| Compound | Symmetry | Theory | Average electron effective mass [mₑ] |
|---|---|---|---|
| Al$_{4}$CO$_{4}$ (aluminium tetraoxycarbide) | Cmc2$_{1}$ | r2SCAN | 0.39 |
| MgPbS$_{3}$Sn | P3m1 | r2SCAN | 0.31 |